First-principles data

α-cristobalite SiO2(101) with 4.9 single silanols per nm², band of the O-H stretch of hydrogen-bonded OH bonded to Si (the higher in wavenumber of 2 such; one mode per cell) at the reacting site after the step O-SiH2I* + H2O → O-SiH2(OH)* + HI (earlier: SiH2I2 binds at O-H and loses I as HI), 1.6 nm² cell by rev-vdW-DF2 (remark: the product may have lower forms) => mean length of the bonds involved in the stretch 0.985 Å
clean Si(001)-2×1, band of the symmetric Ge-Si stretch of SiH2 bonded to two Ge (one mode per cell) at the reacting site after the step SiH2(g) → SiH2* (at neighbouring atoms of two dimers in one row (bare Ge and bare Ge)), 2.4 nm² cell by PBEsol (remark: the product may have lower forms) => mean length of the bonds involved in the stretch 2.450 Å